{"compound": "hexagonal Rb3AgTe", "space_group": "P63/m", "method": "HSE12s", "remark": "doubtful", "near-Fermi-level density of states (DOS, window half-width ≈ 0.2 eV) [states/eV per atom]": 0.400}
{"compound": "tetragonal SrCu2Si2", "space_group": "I4/mmm", "method": "GGA-PBEsol", "near-Fermi-level density of states (DOS, window half-width ≈ 0.2 eV) [states/eV per atom]": 0.320, "isotropically averaged Drude plasma energy [eV]": 5.820, "ω_p (basal plane) [eV]": 5.424, "c-axis unscreened plasma energy [eV]": 6.541, "ρ_0λ averaged over transport directions [10⁻¹⁶ Ω m²]": 12.16, "bulk resistivity × MFP, basal plane [10⁻¹⁶ Ω m²]": 13.64}
{"compound": "orthorhombic nickel monoboride", "space_group": "Pnma", "method": "TM", "near-Fermi-level density of states (DOS, window half-width ≈ 0.2 eV) [states/eV per atom]": 0.396}
{"compound": "tetragonal VRu2Zn", "space_group": "P4/mmm", "system": "-1.5% uniaxial strain parallel to [110]", "method": "r2SCAN meta-GGA", "near-Fermi-level density of states (DOS, window half-width ≈ 0.2 eV) [states/eV per atom]": 0.630, "mean magnitude of the group velocity on the Fermi surface [10⁵ m/s]": 3.772, "E_strain [meV/atom]": 2.785, "longitudinal stress in uniaxial tension (+) or compression (−) [GPa]": -4.445}
{"compound": "ZrRuAl", "space_group": "P-62m", "method": "optB86b-vdW", "near-Fermi-level density of states (DOS, window half-width ≈ 0.2 eV) [states/eV per atom]": 0.756}
{"compound": "Mg2ScPd3", "space_group": "P4/mmm", "system": "+1.5% uniaxial strain along [110]", "method": "DFT-LDA", "near-Fermi-level density of states (DOS, window half-width ≈ 0.2 eV) [states/eV per atom]": 0.471}
{"compound": "orthorhombic VPd2", "space_group": "Immm", "method": "HSE06 hybrid DFT", "near-Fermi-level density of states (DOS, window half-width ≈ 0.2 eV) [states/eV per atom]": 0.625, "mean magnitude of the group velocity on the Fermi surface [10⁵ m/s]": 5.413}
{"compound": "tetragonal CaTiCu2", "space_group": "P4/mmm", "method": "HSE06 hybrid DFT", "near-Fermi-level density of states (DOS, window half-width ≈ 0.2 eV) [states/eV per atom]": 0.482, "spin polarisation of the electronic states near the Fermi level [%]": -10.68, "largest single-site spin moment (m_max) [Bohr magnetons]": 0.572}
{"compound": "tetragonal Sr2AuSb", "space_group": "P4/mmm", "method": "GGA-PBEsol", "near-Fermi-level density of states (DOS, window half-width ≈ 0.2 eV) [states/eV per atom]": 0.315, "mean magnitude of the group velocity on the Fermi surface [10⁵ m/s]": 6.198, "Voigt–Reuss–Hill shear modulus [GPa]": 22.72, "modulus of elasticity (Hill average) [GPa]": 57.82, "stiffness matrix element C11 [GPa]": 70.19, "stiffness matrix element C12 [GPa]": 23.30}
{"compound": "tetragonal LaAu2Zn2", "space_group": "I4/mmm", "system": "uniaxial [001] strain of +1.5%, laterally clamped", "method": "r2SCAN meta-GGA", "near-Fermi-level density of states (DOS, window half-width ≈ 0.2 eV) [states/eV per atom]": 0.568}
{"compound": "hexagonal YPd2Al", "space_group": "P63/mmc", "method": "HSE06 hybrid DFT", "near-Fermi-level density of states (DOS, window half-width ≈ 0.2 eV) [states/eV per atom]": 0.460}
{"compound": "orthorhombic TaNb2W2Mo", "space_group": "Cmmm", "method": "DFT-LDA", "near-Fermi-level density of states (DOS, window half-width ≈ 0.2 eV) [states/eV per atom]": 0.691}
{"compound": "tetragonal TaZnGaSi", "space_group": "I-4m2", "method": "GGA-PBEsol", "near-Fermi-level density of states (DOS, window half-width ≈ 0.2 eV) [states/eV per atom]": 0.383, "mean magnitude of the group velocity on the Fermi surface [10⁵ m/s]": 4.606, "Voigt–Reuss–Hill shear modulus [GPa]": 86.02, "modulus of elasticity (Hill average) [GPa]": 216.8, "stiffness matrix element C11 [GPa]": 255.8, "stiffness matrix element C12 [GPa]": 152.5}
{"compound": "orthorhombic Cd4SnS3Se2", "space_group": "Imm2", "system": "with the lattice vectors of Pb4SnS3Se2", "method": "DFT-LDA", "near-Fermi-level density of states (DOS, window half-width ≈ 0.2 eV) [states/eV per atom]": 0.090}
{"compound": "BaCu2Sn2", "space_group": "C2/m", "method": "r2SCAN+SOC", "near-Fermi-level density of states (DOS, window half-width ≈ 0.2 eV) [states/eV per atom]": 0.415}
{"compound": "monoclinic Mg4Pt3AuGa2", "space_group": "C2", "system": "+3% biaxial strain in (001), no Poisson relaxation", "method": "r2SCAN+SOC", "near-Fermi-level density of states (DOS, window half-width ≈ 0.2 eV) [states/eV per atom]": 0.297, "E_strain [meV/atom]": 23.88, "average in-plane stress (tensile positive) [GPa]": 6.618}
{"compound": "tetragonal Y3AgZn2", "space_group": "P4/mmm", "method": "HSE06 hybrid DFT", "near-Fermi-level density of states (DOS, window half-width ≈ 0.2 eV) [states/eV per atom]": 0.666, "Voigt–Reuss–Hill shear modulus [GPa]": 34.86, "modulus of elasticity (Hill average) [GPa]": 88.35, "stiffness matrix element C11 [GPa]": 94.95, "stiffness matrix element C12 [GPa]": 48.46, "stiffness matrix element C13 [GPa]": 46.19}
{"compound": "MoNi", "space_group": "Pmma", "system": "+4.5% shear strain between [001] and [100]", "method": "GGA-PBEsol", "near-Fermi-level density of states (DOS, window half-width ≈ 0.2 eV) [states/eV per atom]": 0.896, "mean magnitude of the group velocity on the Fermi surface [10⁵ m/s]": 3.228, "E_strain [meV/atom]": 8.589, "τ_shear [GPa]": 4.748}
{"compound": "monoclinic Ta3VC2", "space_group": "Pm", "system": "with the lattice vectors of Ta3NbC2", "method": "r2SCAN meta-GGA", "near-Fermi-level density of states (DOS, window half-width ≈ 0.2 eV) [states/eV per atom]": 0.323, "isotropically averaged Drude plasma energy [eV]": 3.093, "ρ_0λ averaged over transport directions [10⁻¹⁶ Ω m²]": 23.16}
{"compound": "hexagonal Ti4InN2S", "space_group": "P-6m2", "method": "MS0", "near-Fermi-level density of states (DOS, window half-width ≈ 0.2 eV) [states/eV per atom]": 0.515}
{"compound": "tetragonal TiGa2Al", "space_group": "I4/mmm", "method": "GGA-PBEsol", "near-Fermi-level density of states (DOS, window half-width ≈ 0.2 eV) [states/eV per atom]": 0.405, "mean magnitude of the group velocity on the Fermi surface [10⁵ m/s]": 4.890, "Voigt–Reuss–Hill shear modulus [GPa]": 86.76, "modulus of elasticity (Hill average) [GPa]": 207.0, "stiffness matrix element C11 [GPa]": 210.3, "stiffness matrix element C12 [GPa]": 80.06}
{"compound": "CaCo2SiGa", "space_group": "I4mm", "method": "HISS", "near-Fermi-level density of states (DOS, window half-width ≈ 0.2 eV) [states/eV per atom]": 0.245}
{"compound": "trigonal LuZrPd2Sb2", "space_group": "P-3m1", "method": "GGA-PBEsol", "near-Fermi-level density of states (DOS, window half-width ≈ 0.2 eV) [states/eV per atom]": 0.555, "Voigt–Reuss–Hill shear modulus [GPa]": 39.16, "modulus of elasticity (Hill average) [GPa]": 105.0, "stiffness matrix element C11 [GPa]": 201.1, "stiffness matrix element C12 [GPa]": 100.4, "stiffness matrix element C13 [GPa]": 81.90}
{"compound": "rhombohedral LaAuSi2", "space_group": "R-3m", "system": "with the lattice vectors of LaRhSi2", "method": "HSE06 hybrid DFT", "near-Fermi-level density of states (DOS, window half-width ≈ 0.2 eV) [states/eV per atom]": 0.117}